First-principles data

Q: What does HSE06 at r²SCAN's lattice give for H_i-V_As in zinc-blende AlAs (charge -1, Cs symmetry)?
A: The bond length H-Al (the shortest at the defect, 64-site cell, one k-point) is 1.633 Å.